Within RPBE ΔSCF on r²SCAN+rVV10 geometries, a C atom (bonded to 2 H, O and C; one of 2 alike) of intact adsorbed ethylene glycol on clean Cu(111) surface (coverage 1.14 per nm²) is found to have a BE(C 1s) relative to the Fermi edge with single-line experimental calibration of 286.13 eV. An O atom (bonded to 1 In and 2 Ga; 1.69 Å from the defect) at interstitial H (charge -1; as a hydroxyl; nearest metals Ga at 2.4 Å, Ga at 2.5 Å, Ga at 2.5 Å, Ga at 2.7 Å and In at 3.3 Å) in In-Ga-Zn oxide (amorphous, 1:3:2 metal atomic ratio) was studied in r²SCAN (remark: such values missed their lab check; a learned potential made the glass; it may ionize in a larger cell; metals trap two of the electrons, and in HSE06 such forms are almost never as stable as charge +1; the sign means little, as η is near 1), where its oxygen-17 quadrupolar coupling C_Q equals -4.10 MHz and its quadrupole asymmetry parameter η equals 0.92. the reaction Si$_{2}$Cl$_{6}$⁺(g) → Si(SiCl$_{3}$)Cl$_{2}$(g) + Cl⁺(g) was studied in ωB97M-V//ωB97X-D3(BJ) (remark: not checked against measurements), where its dissociation energy (T = 0 K) equals 7.82 eV. Interstitial Mn in Ta (space group Im$\bar{3}$m) was studied in optB86b-vdW on r²SCAN geometries (remark: not checked against measurements), where its solution energy of Mn relative to bulk Mn equals 3.00 eV. the reaction Ru(C6H6)(chd)(g) + 31 O3(g) → Ru(s) + 12 CO2(g) + 31 O2(g) + 7 H2O(g) (chd: 1,3-cyclohexadiene) was studied in ωB97M(2) with measured sublimation enthalpies (remark: the same calculation in ωB97M-V missed its lab check), where its ΔH_298K for the reaction equals -124.97 eV. Within HSE06, Sn on Hf's site next to a vacancy of O in monoclinic HfO2 (space group P21/c) (charge +1, spin 1/2, on the O site with 3 Hf at a mean 2.08 Å, about C1 symmetry, nucleus: Sn with 6 O at 2.07 to 2.33 Å, part of the defect and with the most spin) (remark: this charge is never the stable one; the isotropic part lacks core polarization) is found to have a Fermi contact term of the ¹¹⁹Sn hyperfine interaction of -11669 MHz and a ¹¹⁹Sn dipolar hyperfine coupling T (A∥ = a$_{iso}$ + 2T) of -179 MHz. Within PBE0-D3(BJ)//ωB97X-D3(BJ), the ionizing electron–TaO$_{2}$(OH) collision producing TaO$_{2}$ + OH⁺ + 2e in the gas phase (remark: not checked against measurements) is found to have a 0 K thermochemical threshold energy of 17.76 eV. SiH$_{3}$OH_ads → SiH$_{2}$OH_ads + H_ads on silicon-terminated Mo$_{5}$Si$_{3}$(110) was studied in r²SCAN+rVV10//rev-vdW-DF2 (remark: not checked against measurements), where its surface reaction energy ΔE, each adsorbate in its own cell equals -0.68 eV. An O atom (bonded to 2 In, 1 Ga and 1 Zn; 2.96 Å from the defect) at an O vacancy (charge +2; the missing O was bonded to 3 In; nearest metals In at 2.1 Å, In at 2.2 Å, In at 2.2 Å, Zn at 3.0 Å and In at 3.2 Å) in InGaZnO$_{4}$ (amorphous) was studied in r²SCAN (remark: such values missed their lab check; a learned potential made the glass), where its oxygen-17 quadrupolar coupling C_Q equals 2.22 MHz and its quadrupole asymmetry parameter η equals 0.60. Within LAK + Landauer transport, the Σ19 (331)[1-10] symmetric tilt grain boundary in rock-salt TaC (remark: the same calculation in r2SCAN missed its lab check on pure metals' clean boundaries) is found to have an AR of 2.50 fΩ m², a mean electron reflection probability of 73.6 % and a Landauer G/A of 0.2940 ×10¹⁵ S/m². The reaction AsH3(g) → AsH2* + H* (dissociative adsorption) at the two atoms of one dimer (bare Si and bare Si) on clean Si$_{0.25}$Ge$_{0.75}$(001) 2x1 (2.51 nm² cell) was studied in r²SCAN+rVV10 (remark: one random arrangement of the alloy), where its ΔZPE‡ (transition state minus adsorbed state) equals -0.08 eV, its zero-point correction to E$_{TS}$, with the separated reactants as the zero of energy equals -0.02 eV, its zero-point vibrational energy (ZPVE) correction to the adsorption energy of the reactant before it reacts equals 0.06 eV and its zero-point vibrational energy (ZPVE) correction to the reaction energy of the product relative to the separated reactants equals 0.06 eV. Within RPBE//rev-vdW-DF2, TiBr$_{2}$ on the Si/Ti-terminated C54 TiSi$_{2}$(131) surface (a < b < c setting) (remark: the same calculation in rev-vdW-DF2 missed its lab check) is found to have a formation energy E$_{f}$ with respect to solid titanium and gaseous HBr and H$_{2}$ of -4.52 eV. the gas-phase reaction SiMe3(OEt) → SiHMe3 + MeCHO was studied in transition-state theory on ωB97M-V//PBE0-D3(BJ) (remark: not checked against measurements), where its log10 of the first-order rate coefficient at the high-pressure limit, in s⁻¹, at 200 °C equals -20.3, its log10 of the first-order rate coefficient at the high-pressure limit, in s⁻¹, at 300 °C equals -14.4 and its log10 of the first-order rate coefficient at the high-pressure limit, in s⁻¹, at 400 °C equals -10.3. Within HSE06 on r²SCAN+rVV10 geometries, antipolar orthorhombic (Pbca) Hf0.5Zr0.5O2 with Al on 6.25% of the cation sites, Ce on 3.12% of the cation sites and compensating vacancies on 1.56% of the O sites (stress-free, one quasi-random Zr15Hf14Al2CeO63 cell) (remark: not checked against measurements) is found to have a computed band-gap energy (counting any defect levels) of 3.74 eV. an isolated pair of neutral Mg and Mn atoms (lowest electronic state found, head-on collision, by centre-of-mass energy) was studied in scalar-relativistic CCSD(T) (remark: not checked against measurements), where its distance of closest approach at 300 eV equals 0.638 angstrom, its distance of closest approach at 1000 eV equals 0.4244 angstrom and its distance of closest approach at 3000 eV equals 0.2771 angstrom. a pair of neutral Ag atoms in vacuum (lowest electronic state found, relative to the separate atoms) was studied in scalar-relativistic r²SCAN (remark: not checked against measurements), where its interaction energy at a separation of 1.4 Å equals 43.52 eV, its interaction energy at a separation of 1.5 Å equals 27.69 eV, its interaction energy at a separation of 1.6 Å equals 17.17 eV, its interaction energy at a separation of 1.8 Å equals 5.679 eV, its interaction energy at a separation of 2 Å equals 0.851 eV and its interaction energy at a separation of 2.2 Å equals -1.046 eV. Within transition-state theory on rev-vdW-DF2//r²SCAN+rVV10, the reaction Ru(PhEt)(Et-chd) → Ru(PhEt)* + Et-chd (Ru(PhEt)(Et-chd) = (1-ethyl-1,4-cyclohexadiene)(ethylbenzene)ruthenium) at a full inhibitor layer of acetic acid (bound by AcOH + OH* → C2H3O2* + H2O; 3.4 per nm²), less one molecule per cell, on amorphous SiO$_{2}$ with 4.1 OH/nm² (1.45 nm² cell, gas at 10 Pa) (remark: not checked against measurements; crowded by its periodic images; from a constrained structure, not a true saddle; one patch of a glass that a learned potential made; the constraint may raise the top; the separated products may be too high; the slab has a lower form; the true top may be higher; with estimated vibrations) is found to have a log10 of the site-normalised net rate (s⁻¹) at 150 °C, parallel reactions not considered of -25.6, a log10 of the site-normalised net rate (s⁻¹) at 250 °C, parallel reactions not considered of -21.1 and a log10 of the site-normalised net rate (s⁻¹) at 350 °C, parallel reactions not considered of -18.0. Within dielectric-dependent range-separated hybrid r²SCAN, interstitial vanadium inside the layer in free-standing monolayer 2H-WSe2 is found to have a highest accessible stable charge state q of 1 e and a lower limit of the stable charge-state range of -1 e. Within r²SCAN, an In atom (bonded to 5 O; 3.90 Å from the defect) at an O vacancy (charge +2; the missing O was bonded to 3 In; nearest metals In at 2.4 Å, In at 2.6 Å, In at 2.8 Å, In at 3.8 Å and In at 3.9 Å) in In$_{2}$O$_{3}$ (amorphous) (remark: not checked against measurements; a learned potential made the glass; without the cell's charged background, about 0.2 eV higher per unit of positive charge; with the core hole its sign may differ) is found to have an initial-state In 1s binding energy relative to the average for indium in the defect-free film of 0.78 eV and an In 1s binding energy shift without final-state effects, relative to the same atom in the absence of the defect of 0.25 eV. Within BEEF-vdW on rescaled rev-vdW-DF2 geometries, a single Sn_Ir defect on a site 2.2 Å under the stepped (211) surface of Ir (remark: the same calculation in rev-vdW-DF2 missed its lab check on pure metals) is found to have a Sn-for-Ir substitution energy vs. α-Sn(s) and Ir(s) of 0.33 eV and an E$_{segr}$ from a like site at 4.6 Å depth to this site (negative if exothermic) of -0.42 eV. Within HSE06+rVV10 on r²SCAN+rVV10 geometries, free-standing h-BN monolayer with one B vacancy and one Ta adatom, at 6% biaxial tensile strain (remark: the same calculation in r2SCAN+rVV10 missed its lab check) is found to have an E$_{sheet}$ + E$_{free}$ atom − E$_{sheet}$+atom at the most stable site of 12.87 eV and a transition-state energy relative to the isolated atom, for passage through the sheet of -12.86 eV. Within scalar-relativistic MP2, the Be–Hf pair (neutral atoms, isolated) (lowest electronic state found, spin-unrestricted) (remark: unlike r2SCAN's) is found to have a N$_{α}$ − N$_{β}$ at R = 0.25 Å of 2, a N$_{α}$ − N$_{β}$ at R = 0.3 Å of 0.00, a N$_{α}$ − N$_{β}$ at R = 2 Å of 4 and a N$_{α}$ − N$_{β}$ at R = 2.2 Å of 4. Within r²SCAN+rVV10, the etch step (*Si)2(*SiH)SiH + H2(g) → (*Si)(*SiH)SiH2 + *SiH (H2 breaking the Si-Si back bond) on dimer-reconstructed Si(100)-(2×1) surface with each dimer atom capped by one H (1.18 nm² cell) is found to have a zero-point energy correction to the activation barrier, relative to the adsorbed state of -0.01 eV, a ZPE(TS) − ZPE(separated reactants) of 0.04 eV, a ΔZPE_ads (before reaction) of 0.04 eV and a zero-point vibrational energy correction to the reaction energy, separated reactants to product of 0.14 eV. Within ωB97M-V//ωB97X-D3(BJ), the gas-phase dissociative electron attachment e⁻ + TaO2H → Ta(O)H + O⁻ (remark: not checked against measurements; a ground state's spin is unsure) is found to have a 0 K thermochemical threshold energy of 5.68 eV. Within B2GP-PLYP-D3(BJ)//ωB97X-D3(BJ), the gas-phase dissociative ionization e⁻ + Co(C2Me2)(CO)(NO) → Co(CO)(NO) + MeC≡CMe⁺ + 2 e⁻ (C2Me2: 2-butyne) (remark: not checked against measurements) is found to have a 0 K thermochemical threshold energy of 10.95 eV. Within r²SCAN, an Mo atom dissolved interstitially in amorphous WN (relaxed from the largest voids, mean over sites) (remark: this method missed its lab check; a learned potential made the glass; a lower path may be missing; other atoms move most in some hops; single hops understate the barrier to diffusion) is found to have a lowest single-hop migration barrier of 1.47 eV and a solution energy at the transition state of the lowest-barrier hop (bulk Mo reference) of 1.44 eV. Zn on C's site in 3C-SiC (space group F-43m) (in the growth that favours it most, with chemical potentials relative to the elements of 0 eV for Zn and -0.59 eV for C) was studied in r²SCAN with HSE06 band edges (remark: not converged with the cell's size; not checked against measurements), where its formation energy at the VBM for charge state +2 equals 3.86 eV, its formation energy at the VBM for charge state +1 equals 4.88 eV, its formation energy at the VBM for charge state 0 equals 6.76 eV, its formation energy at the VBM for charge state -1 equals 9.07 eV, its formation energy at the VBM for charge state -2 equals 12.01 eV and its E$_{form}$ (E$_{F}$ at midgap) equals 5.99 eV. C2 adsorbed on Al/Sc-terminated Al3Sc(111) precovered with 13.8 Al per nm² (1.16 nm² cell) was studied in RPBE//rev-vdW-DF2 (remark: the same calculation in rev-vdW-DF2 missed its lab check on clean surfaces; the surface itself rearranges), where its shift in adsorption energy vs. the clean surface (positive if weaker) equals 0.63 eV. Within RPBE//r²SCAN+rVV10, the reaction 1/2 H2(g) → H(surface) on H-covered Al(100) at a coverage of 18.9 H atoms/nm², starting from the clean surface (1.27 nm² cell) (remark: r2SCAN+rVV10 missed its lab check) is found to have a mean energy change of the reaction on going from zero to this coverage of 0.16 eV and an interval-averaged reaction energy (coverage from 12.6/nm² to the current coverage) of 0.20 eV. A Zn atom (bonded to 4 O; 3.38 Å from the defect) at interstitial H (charge -1; as H on metal; nearest metals In at 1.7 Å, In at 2.2 Å, Zn at 2.3 Å, Zn at 3.4 Å and In at 3.5 Å) in In-Ga-Zn oxide (amorphous, 10:1:1 metal atomic ratio) was studied in r²SCAN (remark: such values missed their lab check; a learned potential made the glass; usually not the lowest form at this charge; includes a lasting rearrangement of the glass; the sign means little, as η is near 1), where its ⁶⁷Zn quadrupole coupling constant (C_Q) equals 20.7 MHz and its quadrupole asymmetry parameter η equals 0.91. the reaction CHNH* → CH* + NH* on Ru/Si-terminated CsCl-type RuSi(110) was studied in optB88-vdW//rev-vdW-DF2 (remark: the same calculation in rev-vdW-DF2 missed its lab check), where its E$_{a}$ from the adsorbed reactant equals 1.21 eV. Within HSE06 on r²SCAN geometries, an O atom (bonded to 1 In and 2 Ga; 2.90 Å from the defect) at interstitial H (charge +1; as a hydroxyl; nearest metals In at 2.6 Å, Ga at 2.8 Å, In at 2.8 Å, Ga at 3.0 Å and Ga at 3.0 Å) in amorphous oxide of In and Ga in the atomic ratio 1:1 (remark: such values missed their lab check; a learned potential made the glass) is found to have an oxygen-17 quadrupolar coupling C_Q of 5.99 MHz.